crystal  space group  system  method  remark  result
gas-phase dissociative electron attachment e⁻ + VCl3(NHtBu) → VCl2(NHtBu) + Cl⁻  -  -  B2GP-PLYP-D3(BJ)//ωB97X-D3(BJ)  not checked against measurements; spin-contaminated  thermochemical reaction threshold ΔE(0 K) -0.67 eV
wurtzite GaN  P63mc  phosphorus on the nitrogen site adjacent to lithium on the gallium site, charge +1, spin 1/2, about C1 symmetry, nucleus: Ga with 4 N at 1.92 to 2.00 Å, 3.03 Å from the atom with the most spin  hybrid DFT (HSE06)  this charge is never the stable one; the isotropic part lacks core polarization  isotropic hf interaction constant a of ⁶⁹Ga 11.2 MHz; b(⁶⁹Ga) (axial hf term, A∥ = a + 2b) 1.25 MHz
NbC  Fm-3m  scandium diffusing by the vacancy mechanism, substitutional on the Nb site, paired with V_Nb  DFT (r2SCAN)  not checked against measurements  solute–vacancy binding enthalpy at 0 K (positive when the pair is bound) -0.06 eV
BN  F-43m  lanthanum on the boron site, +2 charge state, 1 × 10²⁰ defects per cm³, at 300 K within the relaxation time approximation, excluding scattering by free carriers  PBEsol (partly with r2SCAN force constants) + T-matrix and Boltzmann transport  the same calculation in r2SCAN missed its lab check on dopants that give free carriers; the defect's scattering is probably a little low; from a small supercell, whose images affect the defect strongly  phonon frequency at 50% cumulative lattice thermal conductivity 12 THz; MFP at the 50% point of the phonon thermal conductivity accumulation function 80 nm
clean Si(001)-(2×1) surface  -  band of the umbrella of SiH3 bonded to C (mixed with the antisymmetric deformation of SiH3 bonded to C; one mode per cell) at the reacting site after the step SiH4(g) → SiH3* + H* (at the two atoms of one dimer (bare Si and bare C)), 2.4 nm² surface cell  DFT (PBEsol)  not checked against measurements; another conformer than in r2SCAN+rVV10; the product may have lower forms; rough, from few k-points  infrared band strength per cell, summed over the two in-plane axes 45 km/mol
bare, unpassivated (001) surface of the monoclinic polymorph of HfO2  -  surface Hf atom (bonded to 5 O, and to C of the adsorbate; 0.7 Å below the adsorbate-free surface's top heavy atom) beside intact adsorbed InMe3, 0.95 nm⁻² coverage  r2SCAN ΔSCF on r2SCAN+rVV10 geometries  its lab check passed, but had no case like this; the surface is metastable, as it has a lower form; less sure for a transition metal in a compound  Hf 4f7/2 core-level shift with respect to the substrate line 0.01 eV; Hf 4f7/2 CLS in the initial-state approximation, relative to the substrate peak -0.02 eV; Hf 4f7/2 XPS shift due to final-state effects, measured from the substrate's own peak 0.03 eV
fully OH-capped 4H-SiC(0001) surface, one OH per topmost Si  -  ordered monolayer of the silanetriol C11H26O4Si (O-H* + R-Si(OH)3 → O-Si(OH)2R* + H2O, R = 11-hydroxyundecyl), Γ = 4.88 molecules nm⁻², 2/cell  r2SCAN+rVV10 on rev-vdW-DF2 geometries  not checked against measurements; on the hexagonally stacked one of this polytype's two terraces; the silanes aren't cross-linked  energy of reaction per attached molecule starting from the unfunctionalised substrate and the gas (negative if downhill) -0.77 eV
the second intermediate in the aqueous cleavage of the Si-Ge bond of SiH2(GeH3)-GeH3 (a cluster model of SiGe) by OH⁻  -  4 further explicit waters, etchant at 1 mol/L, associative path; at this point: with the bond broken and a new group on the center  ωB97M-V/SMD//B3LYP-D4  -  IAO net charge q(Si) of the central atom 0.88 e; IAO atomic charge on the departing Ge atom -0.36 e; Wiberg bond index of the newly formed Si–O bond 0.75